Computed values

compound; space group; case; method; remark; result
beta-Si3N4; P63/m; Cr on Si's site, net spin 2 μB at charge 0 and 3 μB at charge -1; r2SCAN; this method missed its lab check; "transition level above valence band (0/-1) 2.28 eV; transition level below conduction band (0/-1) 2.71 eV"
bixbyite In2O3; -; N_{O}–N_{O} center, in its lowest form at each charge; HSE06; not checked against measurements; "transition level above valence band (+3/+2) 1.66 eV; pressure coefficient of the transition level's height above the valence band (+3/+2) -42 meV/GPa; pressure coefficient of the transition level's depth below the conduction band (+3/+2) 79 meV/GPa"
diamond cubic Si; Fd-3m; Li on Si's site; DD-RSH-CAM; a charge may not be stable; "transition level above valence band (-1/-2) 1.03 eV; transition level below conduction band (-1/-2) 0.05 eV"
MgO; Fm-3m; Hf on Mg's site, in its lowest form at each charge; r2SCAN; not checked against measurements; "transition level above valence band (+1/0) 5.52 eV; pressure coefficient of the transition level's height above the valence band (+1/0) 9 meV/GPa; pressure coefficient of the transition level's depth below the conduction band (+1/0) 52 meV/GPa"
iron ad-atom on a single freestanding sheet of 2H-phase MoS2; -; -; HSE06; such values missed their lab check; "transition level above valence band (+2/+1) -0.45 eV; transition level below conduction band (+2/+1) 2.68 eV; transition level relative to the vacuum level (+2/+1) -6.83 eV; transition level above valence band (+1/0) 1.60 eV; transition level below conduction band (+1/0) 0.62 eV; transition level relative to the vacuum level (+1/0) -4.78 eV"
α-MoTe2; -; point defect Ru_{Mo}; HSE06; less sure for a partly filled d or f shell; "transition level above valence band (+1/0) 0.41 eV; transition level below conduction band (+1/0) 0.80 eV"
4H-SiC; P63mc; point defect Ta_{i}; DD-RSH-CAM; "a lower state may be missing; spin-orbit coupling matters here, and is left out; less sure for a partly filled d or f shell; this method missed its lab check"; "transition level above valence band (+1/0) 2.47 eV; transition level below conduction band (+1/0) 0.87 eV; transition level above valence band (0/-1) 2.83 eV; transition level below conduction band (0/-1) 0.51 eV"
monoclinic HfO2; P21/c; Nb on Hf's site next to a vacancy of O, on the O site with 4 Hf neighbours at a mean 2.20 Å, net spin 1 μB at charge 0 and 2 μB at charge -1; HISS; this method missed its lab check; "transition level above valence band (0/-1) 5.17 eV; transition level below conduction band (0/-1) 1.41 eV"